Al-site In near the a-Al<sub>2</sub>O<sub>3</sub>/a-InGa<sub>3</sub>Zn<sub>2</sub>O<sub>8</sub> interface, 0.9 Å deep in the a-Al<sub>2</sub>O<sub>3</sub> layer measured from interface 1, bonded to 6 O / TASK (remark: one site in one model; shallow levels aren't counted) / charge state stable throughout the band gap of amorphous InGa<sub>3</sub>Zn<sub>2</sub>O<sub>8</sub>: 0.00 e